| Crystal | Case | Method | Remark | Result |
|---|---|---|---|---|
| gas-phase reaction Al(CH3CH(CH3)O)(N(CH3)2)2 → AlH(N(CH3)2)2 + CH3C(CH3)O | - | ωB97M-V//PBE0-D3(BJ) in PySCF | this method missed its lab check on main-group barriers; the saddle lies below the separated products | activation enthalpy at 298 K (one step) 150.3 kJ/mol |
| the gas-phase silylation Al(CH3CH(CH3)O)(CH3)2 + SiH4 → Al(CH3CH(CH3)O)(SiH3)(CH3) + CH4 | - | CCSD(T)//ωB97X-D3(BJ) | not checked against measurements | activation enthalpy at 298 K (from separated reactants, singlet path) 156.3 kJ/mol |
| gas-phase reaction Zr(NMe2)4 + HF → ZrF(NMe2)3 + HNMe2 | - | CCSD(T)//PBE0-D3(BJ) | not checked against measurements; the reactants first form a complex; the barrier from the reactants' complex may be much higher | activation enthalpy at 298 K (one step, from separated reactants) -48.0 kJ/mol |
| gas-phase oxidative addition MoCp2 + SiH4 → MoH(SiH3)Cp2 | - | PBE0-D3(BJ)//ωB97X-D3(BJ) | the same calculation in ωB97M-V missed its lab check on activation energies; spin-contaminated | activation enthalpy at 298 K (from separated reactants, singlet path) 27.7 kJ/mol |
| gas-phase abstraction Ru(cymene)(tmm) + H → Ru(cyclo[C(C(CH3)2)CHCHC(CH3)CHCH])(tmm) + H2 | cymene: p-cymene, tmm: trimethylenemethane | ωB97M-V//ωB97X-D3(BJ) | this method missed its lab check on activation energies | activation enthalpy at 298 K (from separated reactants, doublet path) 15.8 kJ/mol |
| addition reaction MoO2Cl2 + SiH4 → MoH(O)(SiH3O)Cl2 in the gas phase | - | ωB97M-V//ωB97X-D3(BJ) | not checked against measurements | activation enthalpy at 298 K (from separated reactants, singlet path) 87.3 kJ/mol |
| gas-phase reaction WOBr4 + H2 → W(O)HBr3 + HBr | - | ωB97M-V//PBE0-D3(BJ) | not checked against measurements | activation enthalpy at 298 K (one step, from separated reactants) 109.2 kJ/mol; Gibbs energy of activation at 298 K and 1 bar (one step, from separated reactants) 144 kJ/mol; Gibbs energy of activation at 500 K and 1 bar (one step, from separated reactants) 169 kJ/mol; Gibbs energy of activation at 700 K and 1 bar (one step, from separated reactants) 195 kJ/mol |
| gas-phase reaction NiCp2 + HF → NiCpF + CpH | - | ωB97M(2)//PBE0-D3(BJ) | not checked against measurements; far from the other functionals; the barrier from the reactants' complex may be much higher | activation enthalpy at 298 K (one step, from separated reactants) 103.3 kJ/mol |
| vapor-phase ligand metathesis of Ni(CH2CHCH2)2 with SiH2Cl2 giving Ni(CH2CHCH2)Cl and SiH2ClCH2CHCH2 | - | r2SCAN-D4//ωB97X-D3(BJ) | not checked against measurements; the saddle lies below the separated products | activation enthalpy at 298 K (from separated reactants, singlet path) 48.9 kJ/mol |
| gas-phase reaction WCp2H2 + HF → WCp2HF + H2 | - | CCSD(T)//PBE0-D3(BJ) | not checked against measurements; the barrier from the reactants' complex may be much higher | activation enthalpy at 298 K (one step, from separated reactants) 176.0 kJ/mol |
| gas-phase reaction Zr(N(CH3)2)4 + SiH(NH2)3 → ZrH(N(CH3)2)3 + Si(NH2)3(N(CH3)2) | second reactant: a molecular model of a hydride on nitride; surface modeled: silicon nitride | ωB97M-V//ωB97X-D3(BJ) | not checked against measurements; the saddle lies below the separated products; another of the model's groups binds in the highest saddle, which may lie too low | activation enthalpy at 298 K (from separated reactants, singlet path) -45.5 kJ/mol |
| gas-phase reaction MoOF4 + SiH(OSiH3)3 → MoO(Si(OSiH3)3)F3 + HF | second reactant: a molecular model of a hydride; surface modeled: silica | r2SCAN-D4//ωB97X-D3(BJ) | not checked against measurements; another of the model's groups binds in the highest saddle, which may lie too low | activation enthalpy at 298 K (from separated reactants, singlet path) 145.3 kJ/mol |
| protolytic elimination of H2 from SiH2Cl2 + (CH3)3CNH2 to form SiHCl2NHC(CH3)3 in the gas phase | - | r2SCAN-D4//ωB97X-D3(BJ) | the same calculation in ωB97M-V missed its lab check on activation energies | activation enthalpy at 298 K (from separated reactants, singlet path) 113.7 kJ/mol |
| the gas-phase reaction MoO2Cl2 + SiH4 → MoO2HCl + SiH3Cl | - | ωB97M(2)//PBE0-D3(BJ) | not checked against measurements | activation enthalpy at 298 K (one step, from separated reactants) 107.7 kJ/mol |
| the gas-phase reaction RhO2 → Rh + O2 | - | optB88-vdW//PBE0-D3(BJ) | the same calculation in ωB97M-V missed its lab check on main-group barriers; the saddle lies below the separated products | activation enthalpy at 298 K (one step) 330.1 kJ/mol |
| the gas-phase reaction cyclo[C(CH3)(SiH3)CHCHCHCH] → cyclo[C(CH2)CHCHCHCH] + SiH4 | - | CCSD(T)//PBE0-D3(BJ) | the same calculation in ωB97M-V missed its lab check on main-group barriers | activation enthalpy at 298 K (one step) 302.1 kJ/mol |
| gas-phase ligand exchange Cu(dmap)2 + SiH2Cl2 → Cu(dmap)Cl + SiH2ClOCH(CH2N(CH3)2)(CH3) | dmap: 1-dimethylamino-2-propoxide | PW6B95-D3(BJ)//ωB97X-D3(BJ) | not checked against measurements; the saddle lies below the separated products | activation enthalpy at 298 K (from separated reactants, doublet path) -54.6 kJ/mol |
| gas-phase protolysis MnCp2 + N2H4 → Mn(NH2NH)Cp + CpH | - | r2SCAN-D4//ωB97X-D3(BJ) | the same calculation in ωB97M-V missed its lab check on activation energies; the saddle lies below the separated products; a ground state's spin is unsure | activation enthalpy at 298 K (from separated reactants, sextet path) 44.1 kJ/mol |
| gas-phase reaction GeH3(OiPr) → GeH2 + iPrOH | - | ωB97M-V//PBE0-D3(BJ) | not checked against measurements | activation enthalpy at 298 K (one step) 231.6 kJ/mol; Gibbs energy of activation at 298 K and 1 bar (one step) 232 kJ/mol; Gibbs energy of activation at 500 K and 1 bar (one step) 232 kJ/mol; Gibbs energy of activation at 700 K and 1 bar (one step) 232 kJ/mol |
| the gas-phase protolysis Ir(acac)3 + HCl → Ir(acac)2Cl + Hacac | Hacac: acetylacetone (enol), acac: acetylacetonate | PBE0-D3(BJ)//ωB97X-D3(BJ) | the same calculation in ωB97M-V missed its lab check on activation energies | activation enthalpy at 298 K (from separated reactants, singlet path) 109.9 kJ/mol |
| the gas-phase reaction Te(iPr)2 + NH3 → Te(iPr)(NH2) + C3H8 | - | CCSD(T)//PBE0-D3(BJ) | not checked against measurements; the barrier from the reactants' complex may be much higher | activation enthalpy at 298 K (one step, from separated reactants) 252.4 kJ/mol |
| the gas-phase reaction Mo(NMe2)6 + H2O → Mo(NMe2)5(OH) + HNMe2 | - | ωB97M(2)//PBE0-D3(BJ) | not checked against measurements; the barrier from the reactants' complex may be much higher | activation enthalpy at 298 K (one step, from separated reactants) 184.8 kJ/mol |
| the gas-phase reaction Ir(MeCp)(chd) + H2 → IrH(chd) + MeCpH | chd: 1,3-cyclohexadiene | CCSD(T)//PBE0-D3(BJ) | not checked against measurements; the saddle lies below the separated products; oxidative addition wasn't searched | activation enthalpy at 298 K (one step, from separated reactants) 154.0 kJ/mol |
| the gas-phase addition OsO4 + H2O → OsO3(OH)2 | - | PBE0-D3(BJ)//ωB97X-D3(BJ) | not checked against measurements | activation enthalpy at 298 K (from separated reactants, singlet path) 105.4 kJ/mol |